First-principles data

We ran PBEsol on magnesium as a solute on the (110) face of Mo (space group Im$\bar{3}$m) (stepped (5 4 $\bar{1}$) surface without reconstruction, 11.5 Å terraces, step edges parallel to [1$\bar{1}$1] and decorated with Mg adatoms 8.1 Å apart) (remark: converged only to about 0.04 eV) and found that its change in the work function from the clean surface's is -0.33 eV.